Simulation summary

According to r2SCAN+rVV10, Rb2BaZn2Se4 in C2/m has a distance between the nearest zinc and selenium atoms of 2.39 Å, a distance between the nearest barium and selenium atoms of 3.19 Å and a distance between the nearest rubidium and selenium atoms of 3.46 Å.
At the r²SCAN level, TiCu4Zn5 in P4/mmm, #123 shows a maximum spin moment within an atomic sphere of 0.78 μB.
According to r²SCAN, Y2Sc3 in I4/mmm has a d_NN(Sc–Sc) of 3.21 Å and a distance between the nearest yttrium and scandium atoms of 3.44 Å.
At the HSE level, Y4PdS3 in Cmmm, #65 shows a calculated electronic band gap of 0.0 eV.